DFT results

Within PBEsol+SOC, BaFe₂LuO₅ (P4/mmm) is found to have a largest on-site spin moment of 2.972 μ_B and a maximum on-site orbital magnetic moment (absolute value) of 0.037 μ_B. Within GGA-PBEsol, Ca₂MnO₆Sb (C2/m) (+2.4% shear deformation between [001] and [010]) (remark: not the ground state) is found to have a largest on-site spin moment of 3.253 μ_B, a ΔE vs. the undeformed cell of 1.717 meV per atom and a stress in shear of 1.953 GPa.